First-principles data

Within CCSD(T)//ωB97X-D3(BJ), the gas-phase protolysis MoO2I2 + CH3OH → MoO2(CH3O)I + HI (remark: the same calculation in ωB97M-V missed its lab check on transition metals' reaction enthalpies) is found to have a molar reaction enthalpy Δ_rH at T = 298 K of 14.0 kJ/mol.
the dissociative (e,2e) reaction of gas-phase RuClBr3 leading to neutral RuBr3 and the Cl⁺ ion was studied in CCSD(T)//ωB97X-D3(BJ) (remark: not checked against measurements; some of this molecule's thresholds have a large triples correction), where its 0 K thermochemical limit for the reaction equals 15.40 eV.
A Cl atom (in ClMoO2; bonded to Mo, and to Hf of the surface) of reacted MoO2Cl2 (split into ClMoO2 (on Hf and O) and Cl (on Hf)) on clean monoclinic HfO2(001) surface (coverage 0.95 per nm²) was studied in r²SCAN ΔSCF on r²SCAN+rVV10 geometries (remark: its lab check passed, but had no case like this; the surface is metastable, as it has a lower form; other products may be lower), where its Cl 2p3/2 core-electron binding energy (CEBE) from the adsorbate-free substrate's vacuum level on a scale anchored to one measured line equals 203.88 eV.
Within r2SCAN meta-GGA, the Σ89 (850)[001] symmetric tilt grain boundary in fcc Rh (remark: this method missed its lab check) is found to have a specific grain boundary energy of 1.615 J/m2 and an excess volume per area, ΔV/A of 0.34 Å.
Randomly located cobalt vacancy defects (V_Co) in CoSi2 in #225 (5.8 per 100 lattice sites, or 17% of the Co sites) was studied in DFT (PBEsol), where its calculated density equals 4.74 g/cc and its ΔV/V_0 vs. the defect-free crystal with equal site count (uncertainty ≥ 0.5 percentage points) equals -2.2 %.
The point defect O_i in InGaZnO4 in #10 (Ga and Zn ordered in rows, charge +1, spin 1/2, about Cs symmetry) was studied in r²SCAN on HSE06 geometries (remark: the state is in doubt), where its summed spin population Σρ(Ga) equals 0.00 electrons, its summed spin population Σρ(In) equals 0.01 electrons, its summed spin population Σρ(O) equals 0.99 electrons and its summed spin population Σρ(Zn) equals 0.00 electrons.
Within transition-state theory on HSE06-D3(BJ)//r²SCAN+rVV10, tricarbonyl(1,3-cyclohexadiene)ruthenium adsorbed on OH-terminated amorphous TiO2 (4.1 OH nm⁻²) (1.46 nm² cell, gas at 10 Pa) (remark: not checked against measurements; one patch of a glass that a learned potential made) is found to have a log10(equilibrium coverage) of the molecularly adsorbed species at 250 °C, as a fraction of sites and with reactions neglected of -4.2.
SiH2Cl2 adsorbed on Si-terminated MnP-type RhSi(011) (axes b < a < c) was studied in r²SCAN+rVV10//rev-vdW-DF2 (remark: the same calculation in rev-vdW-DF2 missed its lab check on binding energies; some starts fell apart, so it may be short-lived), where its ΔG_ads (harmonic approximation, 200 °C, 10 Pa) equals 0.63 eV, its ΔG_ads (harmonic approximation, 300 °C, 10 Pa) equals 0.86 eV and its ΔG_ads (harmonic approximation, 400 °C, 10 Pa) equals 1.08 eV.
Within r²SCAN ΔSCF on r²SCAN+rVV10 geometries, a Ni atom (bonded to 2 O and 2 N) of gaseous bis(1-dimethylamino-2-propoxo)nickel (Ni(dmap)2) (isolated molecule) (remark: its lab check passed, but lacked some of these elements; functionals disagree widely; less sure for a transition metal in a compound) is found to have a XPS chemical shift of Ni 2p3/2 vs. Ni bonded to 4 C in Ni(CO)4(g) of -2.78 eV, a Ni 2p3/2 binding-energy shift excluding final-state relaxation, relative to Ni coordinated to 4 C in gaseous Ni(CO)4 of -3.62 eV and a final-state component ΔE_final of the Ni 2p3/2 shift from Ni bonded to 4 C in Ni(CO)4 gas of 0.84 eV.
An added O atom (bonded to 5 Ti at 2.05 to 2.26 Å; in the electrode's outer plane) at O on N's site (in the electrode's outer plane) in a stack of metal-insulator-metal stack (amorphous HfO2, TiN(001) electrodes) was studied in PBEsol ΔSCF on r²SCAN geometries (remark: atoms' shifts narrowly missed their lab check; one small model of the interface; the stack has a lower, rebuilt form; the oxide's binding energies are probably too high), where its O 1s BE (vs. E_F, calibrated to one measured line) equals 530.74 eV.
The reaction PH3(g) + H* → PH2* + H2(g) (exchange with a surface group; the two bonds swap partners) at a surface Ge atom on H-covered Ge(001)-2×1 (2.56 nm² cell) was studied in rev-vdW-DF2//r²SCAN+rVV10 (remark: not checked against measurements), where its adsorption energy before reaction (negative if bound) equals -0.20 eV, its reaction energy ΔE, separated reactants → separated products equals -0.36 eV, its energy of the adsorbed products relative to the separated reactants, before desorption equals -0.39 eV and its energy required to desorb the gaseous product equals 0.03 eV.
Within r2SCAN meta-GGA, an In atom (with a share of the trapped electrons; neighbours O at 2.17, 2.17, 2.18 and 2.40 Å; nearest metal Zn at 2.75 Å; 1.66 Å from the defect) at an O vacancy (charge 0; the missing O was bonded to 2 In and 2 Zn; nearest metals In at 1.7 Å, Zn at 2.1 Å, In at 2.2 Å, Zn at 2.6 Å and Ga at 3.2 Å) in amorphous In-Ga-Zn-O (In:Ga:Zn = 3:1:1) (remark: not checked against measurements; a learned potential made the glass; with the core hole its sign may differ) is found to have an initial-state contribution to the In 1s binding energy shift from the average over In atoms in the defect-free film of 0.46 eV and an In 1s binding energy shift without final-state effects, relative to the same atom in the absence of the defect of 0.63 eV.
Within HSE06 hybrid DFT, polar orthorhombic (Pca21) Hf0.5Zr0.5O2 with Ti on 18.8% of the cation sites (stress-free, one quasi-random Hf13Zr13Ti6O64 cell, single domain, axis 1 the long one and 3 along the polarization as counted from fluorite) (remark: not checked against measurements) is found to have an elastic constant C44 of 80 GPa, an elastic constant C55 of 25 GPa and an elastic constant C66 of 91 GPa.
Within RPBE on rescaled rev-vdW-DF2 geometries, diffusion of B toward the bulk at the Al/Ni-terminated NiAl(110) surface (1.4 B atoms/nm², from its most stable site up to 2.15 Å deep to that 2.15 to 4.3 Å deep) (remark: not checked against measurements) is found to have a zero-point-exclusive overall barrier height of 0.92 eV.
*Ta(CH3)Cl2 → *TaCl2 + *CH3 on the Al-terminated (110) facet of Al3Ta was studied in optB88-vdW//rev-vdW-DF2 (remark: the same calculation in rev-vdW-DF2 missed its lab check), where its barrier height from the adsorbed reactant to the transition state equals 0.59 eV.
The point defect W_i in Dy2O3 in #206 (with the pure elements as reservoirs) was studied in HSE06 hybrid DFT (remark: a lower state may be missing; an unsure finite-size correction; a hybrid suits this metal reservoir poorly; the guest's 4f shell is frozen; not checked against measurements), where its formation energy at the VBM for charge state +6 equals -9.16 eV.